Simulation summary

1. NaSm2CuS4 in Cmcm: r²SCAN shifted to the HSE06 gap static index of refraction (electronic only) 2.42, electronic contribution to the dielectric constant 5.86, RI at 589 nm 2.63, static electronic birefringence 0.126, refractive-index anisotropy at 589 nm 0.140, direct-transition absorption onset at α = 1 × 10⁴ cm⁻¹ 2.21 eV
2. HgBeO2 in I-42d: r²SCAN with spin–orbit coupling r²SCAN bandgap including SOC 0.45 eV